Calculated properties

| compound | symmetry | case | theory | result |
|---|---|---|---|---|
| trigonal tantalum vanadium oxide Ta2V4O9 | P321 | - | r²SCAN+U | lowest optical phonon frequency at Γ 72 cm-1 |
| orthorhombic intermetallic MnCoSn | Cmcm | - | r²SCAN | formation energy from the elements -0.02 eV/atom |
| tetragonal magnesium cadmium zinc arsenide MgCdZnAs2 | I4_1/acd | - | r²SCAN | calculated bandgap energy 0.67 eV |
| ScHfN2 | R-3m | - | G0W0@r²SCAN | τe at 2 eV (G₀W₀) 6.8 fs; electron inelastic mean free path λ at 2 eV in the G0W0 approximation 5.7 nm; electron inelastic mean free path λ at 5 eV in the G0W0 approximation 0.6 nm; G0W0 hole lifetime at 2 eV 5.5 fs; inelastic scattering length of holes at 2 eV in the G0W0 approximation 4.3 nm |
| V2O3F | Pmma | temperature: 300 | HSE | relative weight of the four-phonon channel in the scattering of phonons that carry heat, from HSE06-based Boltzmann transport at 300 K 5.0 %; cutoff MFP giving half of the total lattice thermal conductivity at 300 K by the BTE with the HSE06 hybrid functional 29.4 nm |
| rhombohedral Co1 Ru3 Sb9 Te3 | R3 | - | r²SCAN | net spin moment 0.00 μB per atom |
| tetragonal Br3 O1 Ta1 | P4_2/mnm | - | a fit to the RPA's screening (on r²SCAN's bands) | inverse screening radius 1.18 Å⁻¹ |
| triclinic Br6 C1 La3 | P-1 | - | r²SCAN | V/N 34.5 Å3/atom |